r2SCAN meta-GGA gives SrCa₂Co₃N₃ [Pmmm, #47] a formation energy per atom of -0.67 eV/atom.